TlOsO₃ (space group R3̄, rhombohedral), transition: Néel
functional: r²SCAN linear response
mean-field Néel temperature T_N from linear-response theory: 975 K
θCW (linear response): -1045 K
spin-wave bandwidth (linear response): 222 meV
magnon velocity from linear response: 81.5 km/s

LiPbNdIrO₆ (space group P2₁, monoclinic), transition: Néel
functional: r²SCAN linear response
mean-field Néel temperature T_N from linear-response theory: 292 K
θCW (linear response): -555 K
spin-wave bandwidth (linear response): 66 meV
magnon velocity from linear response: 28.9 km/s

chalcopyrite copper iron disulfide, transition: Néel
functional: r²SCAN linear response
mean-field Néel temperature T_N from linear-response theory: 1132 K
θCW (linear response): -1134 K
spin-wave bandwidth (linear response): 150 meV
magnon velocity from linear response: 60.0 km/s

CrOsO₄ (space group P2/c, monoclinic), transition: Néel
functional: r²SCAN linear response
mean-field Néel temperature T_N from linear-response theory: 567 K
θCW (linear response): -630 K
spin-wave bandwidth (linear response): 156 meV
magnon velocity from linear response: 30.6 km/s